When orthorhombic Au3CuMg2 (space group Cmmm, #65) is calculated with DFT-r2SCAN, the ΔEf is -0.42 eV/atom.
When Y5Bi (space group Cmmm) is calculated with DFT-r2SCAN, the ΔEf is -0.25 eV/atom.
We ran r2SCAN+U+rVV10 on monoclinic CrN2H6F3 (space group C2/m, #12) and found that its ΔEf is -1.34 eV/atom.
When cubic GaCoMnTa (space group F-43m, #216) is calculated with DFT-r2SCAN, the ΔEf is -0.18 eV/atom.
We ran DFT-r2SCAN on orthorhombic AlCuLa (space group Pnma, #62) and found that its ΔEf is -0.39 eV/atom.
We ran DFT-r2SCAN on MnPd4 (space group I4/m) and found that its ΔEf is -0.29 eV/atom.
We ran r2SCAN+U on tetragonal NiCuK2F6 (space group P4/mmm, #123) and found that its ΔEf is -2.52 eV/atom.
When tetragonal CoTi5Sb2 (space group I4/mcm, #140) is calculated with DFT-r2SCAN, the ΔEf is -0.47 eV/atom.
We ran DFT-r2SCAN on monoclinic MoAs4 (space group C2/c, #15) and found that its ΔEf is -0.09 eV/atom.
When cubic Ru2TaMg (space group Fm-3m, #225) is calculated with DFT-r2SCAN, the ΔEf is -0.39 eV/atom.
We ran DFT-r2SCAN on CsSmW2O8 (space group P-3m1) and found that its ΔEf is -2.71 eV/atom.
We ran DFT-r2SCAN on tetragonal NbDyO4 and found that its ΔEf is -3.48 eV/atom.